First-principles data

Within ωB97X-D3(BJ), gaseous SnH3(SMe)⁻ (doublet, anion of: trihydrido(methanethiolato)tin) is found to have a largest H-Sn-S angle of 161 degrees.